We ran HSE06@PBE on the (110) surface plane of zincblende beryllium sulfide (15.5 Å film) and found that its VBM depth below vacuum is 7.08 eV.

We ran GGA-PBEsol on P$_\text{N}$ (site 1 of 2) in Hf$_{4}$N$_{3}$ (space group I4/mmm) (6.67% P) and found that its a is 4.525 Å, its cell length c is 9.117 Å, its ⟨d⟩ from the doped site to its 6 NNs is 2.413 Å and its relative change in volume per atom is 3.108 %.

When the (11$\bar{2}$0) surface plane of Al$_{5}$P$_{4}$As (space group R3m) (3.9 Å film) is calculated with SevenNet-l3i5 (machine-learned potential), the E$_{surf}$ is 0.71 J m-2.

We ran DFT-LDA on ZnCdS2 (space group P-4m2) and found that its bulk modulus K is 76 GPa.